Cd4Hg2SSe5 (space group P3m1), +1% uniaxial strain along [0001] by DFT (r2SCAN) → lattice constant a 4.313 Å, lattice constant c 21.38 Å, density 6.160 g/cm³, mean distance to the nearest neighbour 2.638 Å, shortest distance from Hg to its first shell of neighbours 2.613 Å, longest distance from Hg to its first shell of neighbours 2.693 Å
ordered Ga₀.₇₅Al₀.₂₅P₀.₅As₀.₅ (space group Pmm2, no. 25) by DFT-PBE → lattice constant a 3.978 Å, lattice constant b 3.979 Å, lattice constant c 11.23 Å, density 4.185 g/cm³, mean distance to the nearest neighbour 2.419 Å, shortest distance from Al to its first shell of neighbours 2.399 Å
Ga₂CO (space group P3m1, no. 156), -1.5% uniaxial deformation along [112̄0] by DFT-PBEsol → lattice constant a 3.305 Å, lattice constant c 5.242 Å, density 5.669 g/cm³, mean distance to the nearest neighbour 1.963 Å, shortest distance from O to its first shell of neighbours 2.032 Å, longest distance from O to its first shell of neighbours 2.115 Å
Sc2InN3 (space group I4/mmm), -1.5% uniaxial strain along [001] by DFT-PBE → lattice constant a 3.250 Å, lattice constant c 13.62 Å, density 5.695 g/cm³, mean distance to the nearest neighbour 2.223 Å, shortest distance from Sc to its first shell of neighbours 2.189 Å, longest distance from Sc to its first shell of neighbours 2.298 Å